With r²SCAN+rVV10 with HSE06 band edges, we obtain for the S_O defect in C₈H₆Cl₂O₄ in Pnma (8d (0.1, 0.1, 0.12), μi fixed by the compound's decomposition products) (remark: Its formation energy is below zero at every Fermi level, so either the crystal takes up this defect in bulk, or a competing phase that would limit it isn't listed) a formation energy with Fermi level at valence band top (charge 0) of -0.39 eV. Calculations on a self-trapped electron in Li2TaNbO6 in R3 with DFT (r2SCAN) yield a trapping energy of 0.50 eV, a level below conduction band of 1.38 eV and a distortion energy of 0.88 eV. With r²SCAN with HSE06 band edges, we obtain for the K_Ba defect in aragonite-type BaCO₃ (remark: further charges may be stable) a transition level above valence band (0/-1) of 1.60 eV and a transition level below conduction band (0/-1) of 4.68 eV. Calculations on O vacancy in ZnGa3ON3 in P1 (site 1a at 0.48 0.48 0.7) with r²SCAN with HSE06 band edges (remark: further charges may be stable) yield an emission width at 300 K (electron capture at charge +2) of 0.55 eV.